sodium molybdenum telluride (NaMo₃Te₃) (P6₃/m); r²SCAN; mass density: 6.55 g/cm3; energy above the convex hull of competing phases: -59 meV/atom; cohesive energy Ec: 4.04 eV atom⁻¹
BePO3F (C2/m); r2SCAN+rVV10; magnetic moment per atom: 0.0 μB per atom